We ran r2SCAN on Cl segregated at the Σ9 (114)[1-10] symmetric tilt grain boundary in bcc Mo (one solute atom per 0.84 nm²) (remark: not checked against measurements) and found that its segregation energy to the free surface, referenced to a substitutional solute in bulk Mo, most favourable site on either fracture surface (negative favours segregation) is -6.61 eV.